Simulation summary

* MgHfH4 (R-3m): DFT-PBEsol bulk modulus 101 GPa
* Na2O (Fm-3m), temperature: 300, grain: 20: Boltzmann equation in the hybrid HSE06 mean lattice thermal conductivity at 300 K by the Boltzmann equation in HSE06 9.18 W/(m K), lattice thermal conductivity in its worst direction at 300 K by the Boltzmann equation in HSE06 9.18 W/(m K), ratio of the best direction's lattice thermal conductivity to the worst's at 300 K by the Boltzmann equation in HSE06 1.00, mean width of the phonons, as a share of their frequency, at 300 K by the Boltzmann equation in HSE06 5.14 %, share of the lattice thermal conductivity that is tunnelling between modes at 300 K by the Boltzmann equation in HSE06 3.87 %, mean lattice thermal conductivity in HSE06 at 300 K in grains of 20 nm 5 W/(m K)
* W2SnO8 (#13), (010)-oriented surface: DFT-r2SCAN ionization potential 9.25 eV
* NOP2F11 (#1): r²SCAN+rVV10 shear modulus 4 GPa, Young's modulus 12 GPa
* Hf3V4N8 (P63/mmc), (11-23) surface: DFT-r2SCAN surface energy 2.21 J/m²
* TlGaAl2As4 (I-4): r²SCAN+rVV10 net magnetic moment 0.00 μB per atom
* V3CrCa4O12 (#2): r²SCAN+U lowest optical vibration 117 cm⁻¹
* AlSi3C3N (#25), wavelength: 355, thickness: 2000, diameter: 80, bias: 5, gap: HSE06, bands: semilocal: a photodiode's simulation (drift-diffusion, with HSE06's gap and AMSET on r²SCAN's bands) photodiode bandwidth 11.11 GHz, quantum efficiency at 355 nm 84 %, bandwidth-efficiency product 9.31 GHz, saturation current density 1241.1 A/cm²